Simulation summary

formula	symmetry	case	theory	lattice thermal conductivity within one 100 nm grain (a) [W/(m K)]	lattice thermal conductivity within one 100 nm grain (b) [W/(m K)]	lattice thermal conductivity within one 100 nm grain (c) [W/(m K)]
AlHO4Sr3	I4/mcm	for T = 300 K	DFT (r2SCAN)	1.8	1.8	1.9